Calculated properties

Hf<sub>3</sub>ZrCN<sub>3</sub> (Pm-3m) | r2SCAN | Drude plasma frequency 7.49 eV | RMS Fermi velocity 9.84 ×10⁵ m/s | bulk resistivity × electron mean free path 8.85 ×10⁻¹⁶ Ω m²
Cu<sub>2</sub>NiBS<sub>4</sub> (I-4) | r2SCAN | Drude plasma frequency 0.81 eV | RMS Fermi velocity 1.50 ×10⁵ m/s | bulk resistivity × electron mean free path 125 ×10⁻¹⁶ Ω m² | minimum plasma frequency 0.63 eV | ω<sub>p</sub>,max 0.89 eV | figure of merit ρλ along the optimal transport axis 112 ×10⁻¹⁶ Ω m²